Computed values

crystal & symmetry & case & theory & calculated E$_g$ [eV] & observed \\
\hline
pyrite-type As$_2$Pd & - & - & WC & 0.0 & - \\
Cd$_4$MgS$_3$Se$_2$ & Cm & - & revM06 & 3.3 & - \\
Ir$_2$Rh$_3$ (0 1 0) surface & P2$_1$/m & 7.6 Å thick film & HISS+SOC & 0.0 & - \\
Al$_2$Ga$_2$InSb$_5$ (0 1 0) surface & Cm & 8.8 Å thick film & HISS & 1.4 & - \\
Hf3NbAl2C2 & P3m1 & (11-20) surface, 8.0 Å film & HISS & 0.0 & - \\
CrMo$_3$ & P4/mmm & - & HSE06 hybrid DFT & 0.0 & - \\
SrSeO4 & Cmcm & - & DFT (PBEsol) & 3.8 & - \\
RuTa$_2$ (1 0 1) surface & P4/mmm & 12.1 Å thick film & HISS+SOC & 0.0 & - \\
Pt$_3$S$_8$Sn & P2/m & ultrathin sheet, layer number N = 1 & r2SCAN meta-GGA & 1.7 & - \\
In3AsS3 & Cm & - & rMS-RPBEl & 0.6 & - \\
CoGa2 & Fddd & (010) surface, 8.7 Å film & HSE06 hybrid DFT & 0.0 & - \\
CsGdTe$_4$ & P4/nbm & - & DFT (PBEsol) & 0.0 & - \\
AgCu$_8$Pt$_3$ (0 0 1) surface & C2/m & 19.2 Å thick film & HSE06 hybrid DFT & 0.0 & - \\
AlAs & - & - & HSE06@PBE & 2.1 & band gap 2.16 eV (298 K) \\
Al$_2$BP$_3$ & - & slab model of the (100) surface, ~7 Å thick, indexed on the ordered crystal's axes & HISS & 1.9 & - \\
PdSc$_2$Si$_2$ & - & slab model of the (100) surface, film thickness ~13 Å, plane indexed on the ordered lattice, Mg replacing the outermost Sc atoms & rev-vdW-DF2 & 0.0 & - \\